Simulation summary

formula	symmetry	system	functional	remark	result
wurtzite gallium nitride	-	As-Fe pair (As_N–Fe_Ga), charge +1, spin 2, about C3v symmetry, nucleus: Ga with 4 N at 1.94 to 2.00 Å, 4.66 Å from the atom with the most spin	HSE06	may be spin-contaminated; the isotropic part lacks core polarization	principal ⁶⁹Ga hyperfine value (smallest in size) 1.02 MHz; principal ⁶⁹Ga hyperfine value (middle in size) 1.02 MHz; principal ⁶⁹Ga hyperfine value (largest in size) 2.80 MHz
interstitial F atom in the subsurface layers of the Si/Ti-terminated Ti5Si3(0001) slab	-	2.1 F nm⁻², minimum-energy subsurface site no deeper than 2.15 Å	rev-vdW-DF2	not fully relaxed	vibrational frequency of F in the fixed host (lowest of three modes) 242 cm⁻¹; vibrational frequency of F in the fixed host (middle of three modes) 255 cm⁻¹; vibrational frequency of F in the fixed host (highest of three modes) 261 cm⁻¹
Al	Fm-3m	randomly placed Mg atoms on Al sites, 12.0 per 100 lattice sites	PBEsol	-	typical distance from Mg to the nearest Mg 2.92 Å; typical distance from Mg to the nearest Al 2.87 Å; typical distance from Al to the nearest Al 2.83 Å
gas-phase silylation MoHCp(CO)3 + Si2H6 → Mo(SiH3)Cp(CO)3 + SiH4	-	-	ωB97M-V//ωB97X-D3(BJ)	not checked against measurements	reaction enthalpy at 298 K -43.9 kJ/mol; Gibbs energy of reaction at 100 °C and 1 bar -33.5 kJ/mol; Gibbs energy of reaction at 200 °C and 1 bar -30.5 kJ/mol; Gibbs energy of reaction at 300 °C and 1 bar -27.4 kJ/mol; Gibbs energy of reaction at 400 °C and 1 bar -24.2 kJ/mol
AlN (10-10) surface, NH2:Al = 1:1 and H:N = 1:1 in the top layer, NH2 on Al and H on N	-	reaction N-AlMe(OiPr)* + N2H4 → N-Al(OiPr)(NHNH2)* + CH4 (co-reactant's ligand exchange; following N-H* + AlMe2(OiPr) → N-AlMe(OiPr)* + CH4; the grafted Al is bonded to one N and one NH2 of the surface), surface supercell of 0.93 nm²	transition-state theory on ωB97M-V//r²SCAN+rVV10	r2SCAN+rVV10 missed its lab check on barriers; a higher saddle may lie on the way; a lower path may exist	log10 of the rate constant of crossing the barrier in s⁻¹ (from the adsorbed state, 300 °C) -2.3; log10 of the rate constant of crossing the barrier in s⁻¹ (from the adsorbed state, 400 °C) -0.1
α-Al2O3	R-3c	interstitial Al, net spin 1 μB at charge 0 and 0 μB at charge -1, in a metastable form at charge -1	DD-r²SCAN + one-dimensional multiphonon theory with HSE06 coupling	the carrier changes its orbital on the way; such values missed their lab check badly, and real capture can be far faster	direct multiphonon capture cross-section at 300 K (electron capture at charge 0) 3.2e-14 cm²
alpha-cristobalite SiO2 (101) surface carrying 4.9 × 10¹⁴ single silanols/cm²	-	band of the Hf-O stretch of OH bonded to Hf (mixed with the bend of OH bonded to Hf; the higher in wavenumber of 2 such; one mode per cell) at the reacting site before the step Hf-O-H* + ZrCl4 → Hf-O-ZrCl3* + HCl (earlier: HfCl4 binds at O-H and loses Cl as HCl, then H2O replaces the grafted group's Cl with OH, releasing HCl (three times)), simulation cell of 1.6 nm²	r²SCAN+rVV10	such values missed their lab check in r2SCAN+rVV10; less sure, as it couples to atoms that were held	harmonic wavenumber 616 cm-1
reaction Ni(CH2CHCH2)(Cp)* → Ni(Cp)* + CH2CHCH2* on Ni-terminated δ-Ni2Si(100) (axes b < a < c) precovered with 3.8 Cl per nm²	-	A = 1.05 nm²	harmonic transition-state theory on rev-vdW-DF2	this method missed its lab check on clean surfaces' barriers; the barrier may be too high, as the path starts above the reactants' lowest state; the layer rearranges into a higher form than its reference, and a lower one may exist; may be too fast, as any rise to the separated fragments isn't counted	log10 of the reaction probability per collision from the gas (300 °C, if the layer doesn't block it) 0.0
interstitial hydrogen in amorphous indium hafnium zinc oxide (In:Hf:Zn = 3:1:2)	-	charge: -1, geometry: hydroxyl, O–In: 2.21 Å, O–Hf: 2.27 Å, H to next O: 2.36 Å	r2SCAN	a learned potential made the glass; this method's wavenumbers just missed their lab check	harmonic O-H stretch wavenumber 3788 cm-1; O-H bond length 0.963 Å; Bader charge of H 0.55 e
B4 zinc oxide	-	Ag-Na pair (Ag_Zn–Na_Zn), charge -1, spin 1/2, about Cs symmetry, nucleus: Zn with 4 O at 1.92 to 1.98 Å, 3.11 Å from the atom with the most spin, mean of 2 alike	HSE06	sensitive to the k-mesh; the isotropic part lacks core polarization	isotropic ⁶⁷Zn hyperfine coupling a -2.34 MHz; axial ⁶⁷Zn hyperfine coupling b (A∥ = a + 2b) -0.45 MHz
4H-silicon carbide	-	B-Ge pair (B_C–Ge_Si), 4H polytype, q = +1, S = 1, Si(h) and C(k) sites, near-C1	HSE06	such values missed their lab check; the ground state is unsure; not corrected for spin contamination; values under 150 MHz may be the supercell's	zero-field splitting D (spin-spin part only) 3022 MHz; size of the zero-field splitting E (spin-spin part only) 21 MHz
gaseous Ti(NHMe)(OMe)3	-	name: trimethoxo(methylamido)titanium	G0W0@ωB97X-D3(BJ)//ωB97X-D3(BJ)	not checked against measurements	binding energy of occupied level 7 (counted from the highest, with levels of like energy grouped) 11.8 eV; binding energy of occupied level 8 (counted from the highest, with levels of like energy grouped) 14.1 eV; binding energy of occupied level 9 (counted from the highest, with levels of like energy grouped) 14.6 eV; binding energy of occupied level 10 (counted from the highest, with levels of like energy grouped) 15.0 eV; binding energy of occupied level 11 (counted from the highest, with levels of like energy grouped) 15.0 eV; binding energy of occupied level 12 (counted from the highest, with levels of like energy grouped) 15.2 eV